With DFT (r2SCAN), we obtain for TaNb$_{5}$Se$_{24}$I$_{2}$ [No. 66] (remark: doubtful: the cell and its end members may not have kept one structure) an excess enthalpy over a mechanical mixture of P4/mnc Nb$_{3}$Se$_{12}$I and P4/mnc Ta$_{3}$Se$_{12}$I of -3.683 meV/atom.